Calculations on KNaCuBr4 (No. 2) with r²SCAN+rVV10 shifted to the HSE06 gap yield a refractive index at 589 nm (at 25° from c) of 1.75, a refractive index at 589 nm (at 42° from b) of 1.89 and a refractive index at 589 nm (nearly perpendicular to the bc plane) of 2.97. With r²SCAN+rVV10 shifted to the HSE06 gap, we obtain for ordered Mg0.5Cd0.5Te (No. 26) a refractive index at 589 nm (along a) of 2.67, a refractive index at 589 nm (along b) of 2.66 and a refractive index at 589 nm (along c) of 2.68. With r²SCAN+rVV10 shifted to the HSE06 gap, we obtain for tungstyl chloride (No. 26) a refractive index at 589 nm (along a) of 2.34, a refractive index at 589 nm (along b) of 2.02 and a refractive index at 589 nm (along c) of 2.06. With r²SCAN+U shifted to the HSE06 gap, we obtain for V3Si2O8 (No. 7) a refractive index at 589 nm (along b) of 2.48, a refractive index at 589 nm (at 18° from a) of 3.25 and a refractive index at 589 nm (at 45° from c) of 1.95. With r²SCAN+rVV10 shifted to the HSE06 gap, we obtain for C9H13NO6 (P21) a refractive index at 589 nm (along b) of 1.56, a refractive index at 589 nm (at 8° from c) of 1.57 and a refractive index at 589 nm (nearly perpendicular to the bc plane) of 1.60. With r²SCAN+U+rVV10 shifted to the HSE06 gap, we obtain for V2O3(OH)2 (No. 12) a refractive index at 589 nm (at 17° from c) of 2.08, a refractive index at 589 nm (along b) of 2.39 and a refractive index at 589 nm (at 15° from a) of 2.63. Calculations on SrBiF5 (No. 57) with r²SCAN shifted to the HSE06 gap + SOC yield a refractive index at 589 nm (along a) of 1.65, a refractive index at 589 nm (along b) of 1.64 and a refractive index at 589 nm (along c) of 1.69. Calculations on Na2CaCeF8 (I-4m2) with r²SCAN shifted to the HSE06 gap yield a refractive index at 589 nm (across c) of 1.55 and a refractive index at 589 nm (along c) of 1.56. Calculations on C20H18N4O15P2V4 (No. 2) with r²SCAN+rVV10 shifted to the HSE06 gap yield a refractive index at 589 nm (at 38° from b) of 1.80, a refractive index at 589 nm (at 33° from c) of 1.95 and a refractive index at 589 nm (at 48° from a) of 2.04. With r²SCAN+rVV10 shifted to the HSE06 gap, we obtain for CsK2Au3As2 (No. 166) a refractive index at 589 nm (across c) of 4.10 and a refractive index at 589 nm (along c) of 3.39. Calculations on K3DyHo2O6 (C2/m) with r²SCAN shifted to the HSE06 gap yield a refractive index at 589 nm (perpendicular to the ab plane) of 1.78, a refractive index at 589 nm (along b) of 1.86 and a refractive index at 589 nm (along a) of 1.86. With r²SCAN shifted to the HSE06 gap + SOC, we obtain for K2Pb(SeO3)2 (R-3m) a refractive index at 589 nm (across c) of 1.94 and a refractive index at 589 nm (along c) of 1.81. With r²SCAN+rVV10 shifted to the HSE06 gap, we obtain for Tl2Sm2NpS6 (No. 12) a refractive index at 589 nm (nearly perpendicular to the ab plane) of 2.52, a refractive index at 589 nm (along a) of 2.59 and a refractive index at 589 nm (along b) of 2.63. With r²SCAN+rVV10 shifted to the HSE06 gap, we obtain for C26H24Cd2N6O14 (No. 2) a refractive index at 589 nm (at 48° from c) of 1.50, a refractive index at 589 nm (at 52° from a) of 1.88 and a refractive index at 589 nm (at 46° from c) of 1.89. With r²SCAN+rVV10 shifted to the HSE06 gap, we obtain for C8H18O12U (No. 2) a refractive index at 589 nm (at 40° from b) of 1.56, a refractive index at 589 nm (at 50° from b) of 1.61 and a refractive index at 589 nm (at 13° from c) of 1.64. With r²SCAN shifted to the HSE06 gap, we obtain for Nd10S19 (P42/n) a refractive index at 589 nm (across c) of 3.15 and a refractive index at 589 nm (along c) of 2.84. With r²SCAN shifted to the HSE06 gap, we obtain for Ag2ZnAuF6 (P-1) a refractive index at 589 nm (at 20° from c) of 1.91, a refractive index at 589 nm (at 9° from b) of 2.03 and a refractive index at 589 nm (nearly perpendicular to the bc plane) of 2.19. With r²SCAN shifted to the HSE06 gap, we obtain for Hf2WO4(PO4)2 (No. 60) a refractive index at 589 nm (along a) of 1.74, a refractive index at 589 nm (along b) of 1.75 and a refractive index at 589 nm (along c) of 1.75. With r²SCAN shifted to the HSE06 gap, we obtain for FeTh2S5 (No. 15) a refractive index at 589 nm (along b) of 2.78, a refractive index at 589 nm (at 34° from a) of 2.82 and a refractive index at 589 nm (at 41° from c) of 2.89. With r²SCAN shifted to the HSE06 gap, we obtain for SmGdV2O8 (I-4m2) a refractive index at 589 nm (across c) of 2.02 and a refractive index at 589 nm (along c) of 2.20. Calculations on Y6NiI10 (No. 2) with r²SCAN+rVV10 shifted to the HSE06 gap yield a refractive index at 589 nm (at 49° from a) of 1.96, a refractive index at 589 nm (at 41° from a) of 2.21 and a refractive index at 589 nm (at 32° from b) of 2.30. With r²SCAN shifted to the HSE06 gap, we obtain for Ag2HgSF2 (No. 63) a refractive index at 589 nm (along a) of 2.22, a refractive index at 589 nm (along b) of 2.26 and a refractive index at 589 nm (along c) of 2.25. Calculations on LiBO2 (I-42d) with r²SCAN shifted to the HSE06 gap yield a refractive index at 589 nm (across c) of 1.66 and a refractive index at 589 nm (along c) of 1.67. With r²SCAN shifted to the HSE06 gap, we obtain for Sn2Si2O7 (No. 2) a refractive index at 589 nm (nearly perpendicular to the ab plane) of 1.92, a refractive index at 589 nm (at 41° from b) of 1.92 and a refractive index at 589 nm (at 48° from a) of 1.95. Calculations on wurtz-stannite Ag2CdSnS4 with r²SCAN+rVV10 shifted to the HSE06 gap yield a refractive index at 589 nm (along a) of 2.53, a refractive index at 589 nm (along b) of 2.74 and a refractive index at 589 nm (along c) of 2.73. With r²SCAN+rVV10 shifted to the HSE06 gap, we obtain for indium monobromide (No. 63) a refractive index at 589 nm (along a) of 2.87, a refractive index at 589 nm (along b) of 3.16 and a refractive index at 589 nm (along c) of 3.39. Calculations on C24H42As2Cl2Pd (No. 2) with r²SCAN+rVV10 shifted to the HSE06 gap yield a refractive index at 589 nm (at 21° from a) of 1.76, a refractive index at 589 nm (at 30° from b) of 1.80 and a refractive index at 589 nm (at 41° from c) of 1.94. With r²SCAN shifted to the HSE06 gap + SOC, we obtain for (NH4)2PaF7 (P21/c) a refractive index at 589 nm (along a) of 1.55, a refractive index at 589 nm (along c) of 1.57 and a refractive index at 589 nm (along b) of 1.58. With r²SCAN shifted to the HSE06 gap, we obtain for Na3DyY2S6 (No. 12) a refractive index at 589 nm (perpendicular to the ab plane) of 2.22, a refractive index at 589 nm (along b) of 2.35 and a refractive index at 589 nm (along a) of 2.35. Calculations on FePtSb6 (No. 12) with r²SCAN shifted to the HSE06 gap + SOC yield a refractive index at 589 nm (along b) of 5.72, a refractive index at 589 nm (at 15° from c) of 5.92 and a refractive index at 589 nm (at 30° from a) of 5.97. Calculations on C4H4ClN3 (No. 64) with r²SCAN+rVV10 shifted to the HSE06 gap yield a refractive index at 589 nm (along a) of 1.89, a refractive index at 589 nm (along b) of 1.94 and a refractive index at 589 nm (along c) of 1.81. With r²SCAN+rVV10 shifted to the HSE06 gap, we obtain for K4H2S (I41/amd) a refractive index at 589 nm (across c) of 1.74 and a refractive index at 589 nm (along c) of 1.70.